Computed values

* 3C-SiC [F-43m], interstitial B (B_i), charge +1, no free-carrier scattering, 1e20 defects/cm³: HSE06 (partly with r2SCAN force constants) + T-matrix and Boltzmann transport (remark: the same calculation in r2SCAN missed its lab check on dopants that give free carriers; the defect's scattering is probably a little low; may not be converged in the phonon mesh; from a small supercell, whose images affect the defect strongly) lattice thermal conductivity at 300 K (free paths limited by boundaries to 20 nm) 30.2 W/(m K), lattice thermal conductivity at 300 K (free paths limited by boundaries to 100 nm) 70.1 W/(m K), lattice thermal conductivity at 300 K (free paths limited by boundaries to 1000 nm) 147 W/(m K)